{"formula": "La1 Nb2 O8 Sc1", "sg": "I-4", "xc": "mBJ", "remark": "doubtful", "hole eff. mass (directional harmonic avg.) [mₑ]": 2.093}
{"formula": "Cd1 Se1 Te1 Zn1", "sg": "R3m", "xc": "GGA-PBEsol", "hole eff. mass (directional harmonic avg.) [mₑ]": 0.156}